DFT results

DFT-r2SCAN gives a neutral vacancy on the Sn sublattice in CuNb2Sn [P4/mmm, No. 123] (32-atom cell) a density of states within about 0.4 eV of the Fermi level of 0.546 states/eV per atom.
DFT-PBEsol gives La4SSeTe2 [P2/m, No. 10] (remark: doubtful: the average over energy may be far from the value at the Fermi level itself, and can even change the other way) a density of states within about 0.4 eV of the Fermi level of 0.538 states/eV per atom.
DFT-r2SCAN predicts that Y-site Ti in Fe4Si4Y3 [I-42m, No. 121] (1 in 9) has a density of states within about 0.4 eV of the Fermi level of 0.777 states/eV per atom.
DFT-PBEsol predicts that BCo2Ni [C2, No. 5] has a density of states within about 0.4 eV of the Fermi level of 1.023 states/eV per atom, a spin polarisation near the Fermi level of -49.58 % and a largest spin moment on one atom of 1.411 μB.
DFT-r2SCAN gives N6NbTiW4 [Pmm2, No. 25] a density of states within about 0.4 eV of the Fermi level of 0.414 states/eV per atom.
r2SCAN-L gives Ga3BiSb2Se6Te3 [P31m] a density of states within about 0.4 eV of the Fermi level of 0.124 states/eV per atom.
optPBE-vdW predicts that Ti3VPd8 [C2/m] has a density of states within about 0.4 eV of the Fermi level of 0.743 states/eV per atom, a spin polarisation near the Fermi level of 4.88 % and a largest spin moment on one atom of 1.104 μB.
DFT-HSE06 gives AuBiCa [Cmc2_1, No. 36] a density of states within about 0.4 eV of the Fermi level of 0.105 states/eV per atom.
r2SCAN+rVV10 predicts that a neutral vacancy on the Mn sublattice in B2CoMn [Pmc2_1, No. 26] (32-atom cell) has a density of states within about 0.4 eV of the Fermi level of 0.491 states/eV per atom, a spin polarisation near the Fermi level of -34.69 %, a net spin moment of the cell of 15.66 μB and a largest spin moment on one atom of 2.386 μB.
DFT-r2SCAN gives a neutral vacancy on the Si sublattice in Co2Sc2Si [P-1, No. 2] (30-atom cell) (remark: doubtful: the average over energy may be far from the value at the Fermi level itself, and can even change the other way) a density of states within about 0.4 eV of the Fermi level of 0.856 states/eV per atom.
rev-vdW-DF2 predicts that a neutral Cu vacancy (site 1 of 4) in Au2Cu4Sn3Bi3 [P3m1] (36-atom cell) has a density of states within about 0.4 eV of the Fermi level of 0.419 states/eV per atom.
r2SCAN+D3(BJ)-ATM predicts that a neutral In interstitial in Cu6InO8Cl [Fm-3m] (32-atom cell) has a density of states within about 0.4 eV of the Fermi level of 0.380 states/eV per atom.
DFT-HSE06 gives a neutral C interstitial in Ca4Au5Si3 [Cm] (36-atom cell) a density of states within about 0.4 eV of the Fermi level of 0.275 states/eV per atom.
DFT-r2SCAN predicts that Mg12B23C [R32] (far pair) has a density of states within about 0.4 eV of the Fermi level of 0.204 states/eV per atom and an interaction energy of the pair (negative for attraction) of -0.007 eV.
r2SCAN+rVV10 gives neutral Rh on the Si site (5-fold site) in La2MgRh4Si3 [P-4m2, No. 115] (30-atom cell) a density of states within about 0.4 eV of the Fermi level of 0.521 states/eV per atom.
DFT-r2SCAN predicts that Ba3Ge2Zn2 [Immm, No. 71] has a density of states within about 0.4 eV of the Fermi level of 0.521 states/eV per atom.
DFT-r2SCAN predicts that a neutral vacancy on the Mn sublattice in Au5MnZn2 [Pbam, No. 55] (32-atom cell) has a density of states within about 0.4 eV of the Fermi level of 0.311 states/eV per atom, a spin polarisation near the Fermi level of -7.41 %, a net spin moment of the cell of 13 μB and a largest spin moment on one atom of 4.258 μB.
DFT (LDA) predicts that Sc-site Sn in ScTe [P6_3/mmc, No. 194] (25% Sn) has a density of states within about 0.4 eV of the Fermi level of 0.610 states/eV per atom.
DFT-r2SCAN gives As3K2Mo3 [P-6m2, No. 187] a density of states within about 0.4 eV of the Fermi level of 0.497 states/eV per atom.
DFT-HSE06 gives Cu2InSc2 [P4/mbm, No. 127] (remark: doubtful: the k-mesh, or the interpolation on it, may be too coarse) a density of states within about 0.4 eV of the Fermi level of 0.562 states/eV per atom.
r2SCAN+rVV10+SOC predicts that a neutral F interstitial in TaW2SnS8 [Imm2] (24-atom cell) (remark: doubtful: the cells may differ in a second way, such as a distortion that only some of them made, so their differences needn't come from the stated change) has a density of states within about 0.4 eV of the Fermi level of 0.096 states/eV per atom.
r2SCAN+rVV10 predicts that GaNi2Y2 [Immm, No. 71] has a density of states within about 0.4 eV of the Fermi level of 0.699 states/eV per atom.
MS0 predicts that Ga substituting for V in VSnS2Se2 [P-3m1] (1 in 4) has a density of states within about 0.4 eV of the Fermi level of 0.254 states/eV per atom, a spin polarisation near the Fermi level of 59.72 %, a net spin moment of the cell of 2.272 μB and a largest spin moment on one atom of 1.260 μB.
DFT-r2SCAN gives Ni-site Ag in Al9BaNi2 [P6/mmm, No. 191] (1 in 4) a density of states within about 0.4 eV of the Fermi level of 0.353 states/eV per atom.